Computed values

compound; symmetry; system; theory; longest distance from O to its first shell of neighbours [Å]; strain normal to the (100) plane [%]
CdZnW2O8; No. 3; -1.5% isotropic strain within the (100) plane; GGA-PBEsol; 2.426; 1.618